First-principles data

At the HSE06 level, CsKPtTe2 in Imm2 shows a calculated E_g of 1.6 eV. According to r2SCAN+rVV10, Zr8Ga3Co in P422 has a mean density of states in a window of roughly ±0.4 eV centred on E_F of 1.149 states/eV per atom and a formation energy referenced to the I4/mcm phases of Zr2Co and Zr2Ga of 46.00 meV atom⁻¹.